{"compound": "CoSi (cobalt monosilicide)", "space_group": "P6₃/mmc", "method": "PBEsol+DMFT", "largest lasting magnetic moment of any d shell in the paramagnetic regime [Bohr magnetons]": 0.086, "largest instantaneous d-electron local moment [Bohr magnetons]": 1.325, "m*/m_band": 1.238}
{"compound": "V₂HfTiN₄", "space_group": "P3m1", "method": "PBEsol+DMFT", "largest lasting magnetic moment of any d shell in the paramagnetic regime [Bohr magnetons]": 0.406, "largest instantaneous d-electron local moment [Bohr magnetons]": 1.844, "m*/m_band": 1.355}
{"compound": "Ga₂RuLi", "space_group": "Fm3̄m", "method": "PBEsol+DMFT", "largest lasting magnetic moment of any d shell in the paramagnetic regime [Bohr magnetons]": 0.079, "largest instantaneous d-electron local moment [Bohr magnetons]": 1.422, "m*/m_band": 1.108}
{"compound": "Sn₄AuCo", "space_group": "P4/mmm", "method": "PBEsol+DMFT", "largest lasting magnetic moment of any d shell in the paramagnetic regime [Bohr magnetons]": 0.156, "largest instantaneous d-electron local moment [Bohr magnetons]": 1.363, "m*/m_band": 1.200}
{"compound": "Al₂CoTi", "space_group": "P4/mmm", "method": "PBEsol+DMFT", "largest lasting magnetic moment of any d shell in the paramagnetic regime [Bohr magnetons]": 0.445, "largest instantaneous d-electron local moment [Bohr magnetons]": 1.648, "m*/m_band": 1.515}
{"compound": "IrRuSi2", "space_group": "Pmn21", "method": "PBEsol+DMFT", "largest lasting magnetic moment of any d shell in the paramagnetic regime [Bohr magnetons]": 0.055, "largest instantaneous d-electron local moment [Bohr magnetons]": 1.406, "m*/m_band": 1.060}
{"compound": "VScN₂", "space_group": "R3̄m", "system": "on the lattice of ScTiN2", "method": "PBEsol+DMFT", "largest lasting magnetic moment of any d shell in the paramagnetic regime [Bohr magnetons]": 0.662, "largest instantaneous d-electron local moment [Bohr magnetons]": 1.843, "m*/m_band": 1.791}
{"compound": "Co₂LaGeSi", "space_group": "I4mm", "method": "PBEsol+DMFT", "largest lasting magnetic moment of any d shell in the paramagnetic regime [Bohr magnetons]": 0.230, "largest instantaneous d-electron local moment [Bohr magnetons]": 1.416, "m*/m_band": 1.338}
{"compound": "MoW", "space_group": "Cmmm", "method": "PBEsol+DMFT", "largest lasting magnetic moment of any d shell in the paramagnetic regime [Bohr magnetons]": 0.038, "largest instantaneous d-electron local moment [Bohr magnetons]": 1.728, "m*/m_band": 1.053}
{"compound": "Cr₂TaN", "space_group": "Cmmm", "method": "PBEsol+DMFT", "largest lasting magnetic moment of any d shell in the paramagnetic regime [Bohr magnetons]": 0.368, "largest instantaneous d-electron local moment [Bohr magnetons]": 2.038, "m*/m_band": 1.370}
{"compound": "NiPbO3", "space_group": "R3c", "method": "PBEsol+DMFT", "largest lasting magnetic moment of any d shell in the paramagnetic regime [Bohr magnetons]": 0.774, "largest instantaneous d-electron local moment [Bohr magnetons]": 1.469, "m*/m_band": 2.242}
{"compound": "CsCl-type PdMn", "system": "-2% biaxial strain in the (110) plane", "method": "PBEsol+DMFT", "remark": "not the ground state", "largest lasting magnetic moment of any d shell in the paramagnetic regime [Bohr magnetons]": 3.957, "largest instantaneous d-electron local moment [Bohr magnetons]": 4.036}
{"compound": "Co2NiSi3P6", "space_group": "C2", "system": "-2.4% biaxial strain in the (010) plane", "method": "PBEsol+DMFT", "largest lasting magnetic moment of any d shell in the paramagnetic regime [Bohr magnetons]": 0.232, "largest instantaneous d-electron local moment [Bohr magnetons]": 1.404, "m*/m_band": 1.298}
{"compound": "TiPtSi", "space_group": "F-43m", "system": "at 3 GPa", "method": "PBEsol+DMFT", "largest lasting magnetic moment of any d shell in the paramagnetic regime [Bohr magnetons]": 0.000, "largest instantaneous d-electron local moment [Bohr magnetons]": 1.574}
{"compound": "FePdCu2", "space_group": "P4mm", "system": "+2% uniaxial strain along [100]", "method": "PBEsol+DMFT", "largest lasting magnetic moment of any d shell in the paramagnetic regime [Bohr magnetons]": 2.639, "largest instantaneous d-electron local moment [Bohr magnetons]": 2.806}
{"compound": "RhLi₃O₄", "space_group": "Cmmm", "method": "PBEsol+DMFT", "largest lasting magnetic moment of any d shell in the paramagnetic regime [Bohr magnetons]": 1.109, "largest instantaneous d-electron local moment [Bohr magnetons]": 1.705}